First-principles data

At the BEEF-vdW level, the neutral O vacancy (next to 3 Mg and 3 Ni) in Mg5Ni3O8 (magnesium nickel oxide) (R-3m) (32-atom host supercell) shows a total spin moment per cell of 10.1 μB and a maximum site-projected spin moment of 1.525 μB.
According to r2SCAN meta-GGA, a neutral Br vacancy (site 2 of 2) in NaLi2BiBr6 (R3) (40-atom cell) has a total spin moment per cell of 1 μB and a maximum site-projected spin moment of 0.425 μB.
At the optB86b-vdW level, In7GaGeP7 (P1) (far pair) (remark: doubtful) shows a total spin moment per cell of 0.003 μB.
According to r2SCAN+rVV10, As incorporated on the Se sublattice (site 2 of 2) in Pb3SSeTe (P3m1) (1-in-6 replacement) (remark: doubtful) has a total spin moment per cell of 0.000 μB and a maximum site-projected spin moment of 0.000 μB.
According to rVV10, a neutral Li interstitial in VSn4S5Se5 (P3m1) (45-atom cell) (remark: doubtful: the cells may differ in a second way, such as a distortion that only some of them made, so their differences needn't come from the stated change) has a total spin moment per cell of 3.306 μB and a maximum site-projected spin moment of 1.501 μB.
At the r2SCAN+rVV10 level, Co incorporated on the Au sublattice in L12 Cu3Au (1-in-8 replacement) (remark: doubtful) shows a total spin moment per cell of 1.974 μB.
According to WC, In incorporated on the Ge sublattice in post-perovskite MgGeO3 (16.7% In doping) has a total spin moment per cell of 1 μB and a maximum site-projected spin moment of 0.159 μB.
According to GGA-PBEsol, the neutral Mn vacancy in Mn-Fe-Co compound MnFe4Co3 (R-3m) (32-atom host supercell) (remark: doubtful) has a total spin moment per cell of 66.89 μB.
At the HSEsol level, Fe incorporated on the Pt sublattice (site 2 of 4) in PtSeTe (P3m1) (6.25% Fe doping) shows a total spin moment per cell of 0.009 μB and a maximum site-projected spin moment of 0.017 μB.
According to OFR2, In substituting for Si in CsKSiH6 (F-43m) (1 in 8) has a total spin moment per cell of 1 μB and a maximum site-projected spin moment of 0.066 μB.
According to r2SCAN+D3(BJ), neutral antisite Ca on the Sn sublattice in K2CaSnO4 (potassium calcium tin oxide) (P2/m) (32-atom host supercell) has a total spin moment per cell of 2 μB and a maximum site-projected spin moment of 0.507 μB.
According to r2SCAN meta-GGA, the neutral Mg vacancy (site 2 of 3) in Sc2Mg3SiO8 (Cm) (28-atom host supercell) has a total spin moment per cell of 2 μB and a maximum site-projected spin moment of 0.744 μB.